| crystal | space group | system | functional | remark | result |
|---|---|---|---|---|---|
| In₂GeSiO₇ | Cm | F_O (site 3 of 5), 1 of 21 replaced | LDA | doubtful: it includes the strain energy of another functional's geometry | substitutional energy 0.69 eV |
| ScAlO3 | R3c | neutral Al-on-Sc antisite, 40-atom cell, from the pure elements | LAK | doubtful: it includes the strain energy of another functional's geometry | defect formation enthalpy ΔHf 1.73 eV |